Crystal; Symmetry; Case; Functional; e²qQ/h of ²⁷Al [MHz]; ∫(ρ↑ − ρ↓) dV over the atom's Voronoi cell [electrons]
wurtzite AlN; P63mc; Ca on Al's site next to Zn on Al's site, charge -1, spin 1/2, about Cs symmetry, nucleus: Al with 4 N at 1.88 to 1.90 Å, 3.21 Å from the atom with the most spin; DD-PBE0 on HSE06 geometries; 2.12; -0.001
α-aluminum oxide; -; Au_Al, charge +1, spin 1/2, about C1 symmetry, nucleus: Al with 6 O at 1.82 to 2.02 Å, 2.86 Å from the atom with the most spin; PBEsol on HSE06 geometries; -2.35; -0.002